We ran PBE on BaAl2TiO6 in P4/mmm and found that its average volume per atom is 10.7 Å³/atom. We ran r²SCAN+D3(BJ) on α-Ge₃N₄ (4 GPa) and found that its average volume per atom is 12.1 Å³/atom. We ran PET-MAD-S 1.6 (machine-learned potential) on NiPtGeSi in Pmn2₁ (biaxial ε_∥ = +1.6%, (100) plane) and found that its average volume per atom is 14.5 Å³/atom. When TiSiGeNbO₈ in I4̄m2 is calculated with r2SCAN, the average volume per atom is 10.7 Å³/atom. We ran MACE-MPA-0 (machine-learned potential) on Ge₇S₃Se₄ in R3m (ordered, space group R3m, 43% unlike pairs) and found that its average volume per atom is 22.5 Å³/atom. We ran MACE-MPA-0 (machine-learned potential) on Pb₂SbNbO₆ in P4/mmm and found that its average volume per atom is 14.8 Å³/atom. When ordered Mg₀.₅Zn₀.₅SnO₂ in P4/nmm is calculated with rVV10, the average volume per atom is 15.6 Å³/atom. When Cr₄AlCuS₈ in F4̄3m (6 GPa) is calculated with PBE, the average volume per atom is 16.7 Å³/atom.